First-principles data

We ran PBEsol on Ba4SnGe3O12 (P1) and found that its v_L (polycrystal) is 4.052 km/s, its transverse acoustic velocity v_T in polycrystalline form is 2.102 km/s and its Debye temperature Θ_D from the average sound velocity is 272.2 K. When Ir2TaB4 (Immm) (at the lattice parameters of TaCo2B4) is calculated with HSE06, the density of states N(E) averaged over approximately E_F ± 0.2 eV is 0.120 states/eV per atom. We ran SevenNet-0 (machine-learned potential) on NaAgPtH6 (P312) and found that its formation energy is -0.17 eV per atom. When B2 PdAl (Pm-3m) (+1.2% biaxial strain in the (001) plane) is calculated with PET-MAD-S 1.6 (machine-learned potential) (remark: without LO-TO splitting), the ω_max(Γ) is 235 cm⁻¹. When Ag2Pd6B (Fm-3m) is calculated with HSE06 (remark: doubtful), the density of states N(E) averaged over approximately E_F ± 0.2 eV is 0.198 states/eV per atom. We ran PBEsol on Hg2Mg3Se3Te2 (Cm) and found that its theoretical VBM–CBM gap is 0.37 eV. When Cs2GeF2Cl4 (I4/mmm) ((001) biaxial strain, ε = +1%) is calculated with LDA, the elastic strain energy is 0.370 meV per atom and the average in-plane stress (tensile positive) is 0.229 GPa. We ran r2SCAN on PbCd6Te7 (R3m) and found that its mean atomic volume is 36.8 Å3/atom.